Simulation summary

Q: What does r2SCAN+rVV10 give for a surface Si atom (bonded to 3 N, and to Cl of the adsorbate; 0.2 Å below the adsorbate-free surface's top heavy atom) beside reacted SiH2Cl2 (split into ClH2Si (on N and Si) and Cl (on Si)) on clean β-Si3N4(0001) slab (surface coverage 0.67 nm⁻²) (remark: the surface is metastable, as it has a lower form; other products may be lower)?
A: The shortest Si–N bond is 1.72 angstrom, the longest Si-N bond distance is 1.77 angstrom and the Si(surface)-Cl(adsorbate) bond distance is 2.03 angstrom.